Calculated properties

We ran PBEsol on the band of the C-C stretch of CH3 bonded to C (mixed with the rock of CH3 bonded to C; N-C stretch of CH3 bonded to N; the higher in wavenumber of 2 such; one mode per cell) at the reacting site after the step (O)2Hf(NEtMe)2* + H2O → (O)2Hf(NEtMe)(OH)* + HNEtMe (earlier: Hf(NEtMe)4 binds at O-H and loses NEtMe as HNEtMe, then the grafted group loses NEtMe as HNEtMe to another O-H) on amorphous SiO<sub>2</sub> with 4.1 OH/nm² (A<sub>cell</sub> = 1.5 nm²) (remark: not checked against measurements; one small patch, and a learned potential made the glass; the product may have lower forms) and found that its infrared intensity (per cell, field normal to the surface) is 140 km/mol.